Formula & Space group & Theory & Remark & Electron effective mass [m_e] \\
\hline
rhombohedral As8S9 & R-3m & r²SCAN+D3(BJ) & doubtful: the gap is so narrow that the bands may be inverted & 0.21 \\